Relaxed structures from a DFT study of atomic Cl adsorbed on Si-terminated Mo3Si(110) precovered with 17.7 Mo per nm²

They can include metastable forms and reference structures, such as a clean host or a free molecule. Learned potentials proposed many of the starting structures, and made any amorphous part.

A slab (ClMo72Si24), relaxed in rev-vdW-DF2 with the first 32 atoms held:
97
Lattice="11.9807 0 0 -3.9936 11.2955 0 0 0 25" pbc="T T F"
Si 5.99 0 6
Si 9.984 1.412 6
Si 1.997 2.824 6
Si 5.99 4.236 6
Si -1.997 5.648 6
Si 1.997 7.06 6
Si 5.99 8.472 6
Si -1.997 9.884 6
Mo 0.499 0.706 6.865
Mo 3.494 0.706 6.865
Mo -0.499 3.53 6.865
Mo 8.486 3.53 6.865
Mo 4.493 6.354 6.865
Mo 7.488 6.354 6.865
Mo 0.499 9.178 6.865
Mo 3.494 9.178 6.865
Mo 7.987 0.706 7.729
Mo 5.99 2.118 7.729
Mo 3.994 3.53 7.729
Mo 1.997 4.942 7.729
Mo 0 6.354 7.729
Mo -1.997 7.766 7.729
Mo 7.987 9.178 7.729
Mo 5.99 10.589 7.729
Mo 1.498 2.118 8.594
Mo 10.483 2.118 8.594
Mo 6.489 4.942 8.594
Mo 9.485 4.942 8.594
Mo 2.496 7.766 8.594
Mo 5.491 7.766 8.594
Mo -1.498 10.589 8.594
Mo 1.498 10.589 8.594
Si 0.008 0.013 9.428
Si 3.987 1.401 9.431
Si 7.994 2.835 9.431
Si -0.008 4.223 9.428
Si 4.005 5.658 9.434
Si 7.976 7.045 9.433
Si 0.011 8.487 9.433
Si 3.983 9.874 9.434
Mo 6.509 0.738 10.325
Mo 9.461 0.677 10.327
Mo 5.472 3.498 10.325
Mo 2.521 3.558 10.327
Mo 1.481 6.323 10.32
Mo -1.474 6.386 10.318
Mo -2.519 9.145 10.318
Mo 6.506 9.208 10.32
Mo 2 0.706 11.179
Mo 0 2.118 11.18
Mo 9.981 3.53 11.179
Mo 7.986 4.939 11.188
Mo 5.989 6.351 11.192
Mo 3.994 7.766 11.187
Mo 1.999 9.181 11.192
Mo 0.001 10.593 11.188
Mo 0.469 4.906 12.042
Mo 7.518 10.625 12.042
Mo 4.461 2.073 12.059
Mo 7.52 2.162 12.059
Mo 3.528 4.985 12.061
Mo 8.454 7.72 12.051
Mo -0.466 7.811 12.051
Mo 4.46 10.546 12.061
Si 9.994 1.428 12.866
Si 1.987 2.808 12.866
Si 6 4.242 12.867
Si 9.975 5.638 12.851
Si 2.008 7.071 12.857
Si 5.98 8.46 12.857
Si -1.987 9.893 12.851
Si 1.988 11.289 12.867
Mo 3.444 0.677 13.924
Mo 0.543 0.751 13.881
Mo -0.543 3.485 13.881
Mo 8.537 3.558 13.924
Mo 7.459 6.298 13.919
Mo 4.524 6.397 13.93
Mo 3.464 9.134 13.93
Mo 0.528 9.233 13.919
Mo 7.998 0.714 14.486
Mo 5.99 2.117 14.478
Mo 3.984 3.522 14.486
Mo 1.985 4.91 14.469
Mo 0.002 6.36 14.462
Mo -1.997 7.765 14.464
Mo 7.986 9.172 14.462
Mo 6.003 10.621 14.469
Mo 10.507 1.892 15.434
Mo 1.475 2.344 15.434
Mo 6.376 4.751 15.369
Mo 9.61 5.133 15.358
Mo 2.336 7.582 15.356
Mo 5.651 7.948 15.356
Mo -1.622 10.398 15.358
Mo 1.612 10.781 15.369
Cl 0 2.119 17.407

A slab (ClMo72Si24), relaxed in rev-vdW-DF2 with the first 32 atoms held:
97
Lattice="11.9807 0 0 -3.9936 11.2955 0 0 0 25" pbc="T T F"
Si 5.99 0 6
Si 9.984 1.412 6
Si 1.997 2.824 6
Si 5.99 4.236 6
Si -1.997 5.648 6
Si 1.997 7.06 6
Si 5.99 8.472 6
Si -1.997 9.884 6
Mo 0.499 0.706 6.865
Mo 3.494 0.706 6.865
Mo -0.499 3.53 6.865
Mo 8.486 3.53 6.865
Mo 4.493 6.354 6.865
Mo 7.488 6.354 6.865
Mo 0.499 9.178 6.865
Mo 3.494 9.178 6.865
Mo 7.987 0.706 7.729
Mo 5.99 2.118 7.729
Mo 3.994 3.53 7.729
Mo 1.997 4.942 7.729
Mo 0 6.354 7.729
Mo -1.997 7.766 7.729
Mo 7.987 9.178 7.729
Mo 5.99 10.589 7.729
Mo 1.498 2.118 8.594
Mo 10.483 2.118 8.594
Mo 6.489 4.942 8.594
Mo 9.485 4.942 8.594
Mo 2.496 7.766 8.594
Mo 5.491 7.766 8.594
Mo -1.498 10.589 8.594
Mo 1.498 10.589 8.594
Si 0.01 0.016 9.432
Si 3.98 1.4 9.43
Si 7.999 2.84 9.438
Si -0.011 4.224 9.432
Si 4.002 5.66 9.431
Si 7.981 7.045 9.429
Si 0.006 8.476 9.441
Si 3.983 9.868 9.432
Mo 6.5 0.733 10.314
Mo 9.463 0.673 10.315
Mo 5.469 3.501 10.321
Mo 2.515 3.563 10.323
Mo 1.474 6.316 10.319
Mo -1.478 6.382 10.343
Mo -2.516 9.149 10.315
Mo 6.515 9.208 10.319
Mo 1.996 0.708 11.183
Mo -0.002 2.121 11.19
Mo 9.988 3.54 11.193
Mo 7.994 4.952 11.195
Mo 5.993 6.353 11.183
Mo 3.993 7.763 11.181
Mo 1.988 9.166 11.19
Mo -0.007 10.583 11.187
Mo 4.465 2.074 12.046
Mo 7.513 2.145 12.036
Mo 8.468 7.741 12.047
Mo 4.457 10.546 12.042
Mo 7.523 10.633 12.05
Mo 0.465 4.9 12.063
Mo 3.528 4.983 12.053
Mo -0.474 7.799 12.09
Si 9.992 1.413 12.844
Si 1.987 2.813 12.859
Si 6.003 4.25 12.863
Si -1.993 5.641 12.925
Si 2.002 7.059 12.857
Si 5.974 8.465 12.851
Si -1.985 9.894 12.868
Si 1.986 11.279 12.851
Mo 3.469 0.667 13.914
Mo 0.527 0.757 13.911
Mo -0.548 3.478 13.919
Mo 8.507 3.547 13.859
Mo 7.467 6.338 13.886
Mo 4.533 6.394 13.899
Mo 3.466 9.122 13.908
Mo 0.551 9.24 13.918
Mo 7.976 0.691 14.464
Mo 5.988 2.123 14.47
Mo 4.007 3.518 14.472
Mo 2.01 4.936 14.474
Mo 0.053 6.36 14.519
Mo -2.013 7.836 14.526
Mo 7.969 9.195 14.47
Mo 5.984 10.595 14.461
Mo 10.354 1.908 15.35
Mo 1.628 2.301 15.365
Mo 6.463 4.764 15.374
Mo 9.324 5.209 15.417
Mo 2.438 7.579 15.374
Mo 5.616 7.936 15.368
Mo -1.673 10.5 15.384
Mo 1.658 10.776 15.361
Cl -1.127 6.692 16.716
